Computed values

- Cu2HgSiTe3S (space group Cm): r2SCAN+rVV10 rms displacement along one axis at 298 K (Cu) 0.134 Å, rms displacement along one axis at 298 K (Hg) 0.158 Å, rms displacement along one axis at 298 K (Si) 0.097 Å, rms displacement along one axis at 298 K (Te) 0.106 Å, rms displacement along one axis at 298 K (S) 0.106 Å
- CrSnSe<sub>2</sub> (space group #166): r2SCAN+SOC magnetic anisotropy constant 0.68 MJ/m³, magnetic anisotropy energy 0.41 meV per magnetic atom
- HfV<sub>4</sub>Mn<sub>5</sub> (space group #123): r2SCAN+SOC orbital moments (spins along c, Hf) -0.108 μB, orbital moments (spins along a, Hf) -0.052 μB
- La<sub>2</sub>AuGe (space group #11): DFT-r2SCAN field gradient Vzz (Au) 27.8 ×10²¹ V/m², field gradient's asymmetry (Au) 0.58, quadrupole coupling size (Au) 367 MHz, highest NQR line (Au) 194 MHz
- Cu<sub>2</sub>ZnSiSe<sub>2</sub>S<sub>2</sub> (space group #5): DFT-r2SCAN rms displacement at 298 K (Cu, a) 0.118 Å, rms displacement at 298 K (Cu, b) 0.123 Å, rms displacement at 298 K (Cu, c) 0.123 Å, rms displacement at 298 K (Zn, a) 0.111 Å, rms displacement at 298 K (Zn, b) 0.107 Å, rms displacement at 298 K (Zn, c) 0.106 Å
- grumiplucite (Bi<sub>2</sub>HgS<sub>4</sub>), holes in the valence band: HSE06+SOC highest power factor over relaxation time (300 K) 12 ×10¹⁰ W/(m K² s)
- trigonal BaPdSbO6 (space group P312, trigonal): DFT-HSE06 sizes of the largest moments within atomic spheres (Pd) 0.29 μB, sizes of the largest moments within atomic spheres (O) 0.23 μB
- Ba6RhS2Br3 (space group C2/m): r2SCAN+rVV10 states at Fermi level 0.52 per eV per atom, unenhanced Sommerfeld coefficient 14.6 mJ/(mol K²)
- TiIr/β-Ga<sub>2</sub>O<sub>3</sub>(100) metal-semiconductor junction: DFT-r2SCAN interface energy -1.09 J/m²
- Ge<sub>0.6875</sub>Si<sub>0.3125</sub>/Si<sub>0.75</sub>Ge<sub>0.15625</sub>Sn<sub>0.09375</sub>, coherently strained to (001)-oriented Ge: HSE06+SOC (remark: the electron barrier from the first layer into the second missed its lab check) hole barrier from the first layer into the second 0.203 eV, computed second layer's gap 0.714 eV
- FeCu<sub>4</sub> (space group #166): r2SCAN+SOC orbital moments (spins along c, Fe) 0.060 μB, orbital moments (spins along a, Fe) 0.046 μB
- Nb<sub>2</sub>Ni<sub>3</sub>Si (space group #166): r2SCAN+SOC magnetic anisotropy constant -0.071 MJ/m³, magnetic anisotropy energy -0.0068 meV per magnetic atom
- Hf<sub>6</sub>Co<sub>5</sub>Cu (space group #71): r2SCAN+SOC magnetic anisotropy constant 0.081 MJ/m³, magnetic anisotropy energy 0.020 meV per magnetic atom
- NiAl2Se4 (space group R-3m): DFT-r2SCAN Curie Weiss temperature -156 K
- BaPdPtIn<sub>2</sub> (space group #129): DFT-r2SCAN field gradient Vzz (Pt) -7.35 ×10²¹ V/m², field gradient's asymmetry (Pt) 0.00
- Bi<sub>8</sub>Te<sub>9</sub> (space group #166): HSE06+SOC undoped conductivity over relaxation time (c, 300 K) 0.81 ×10¹⁸ per Ω m s, undoped conductivity over relaxation time (c, 600 K) 0.99 ×10¹⁸ per Ω m s, undoped conductivity over relaxation time (c, 900 K) 1.5 ×10¹⁸ per Ω m s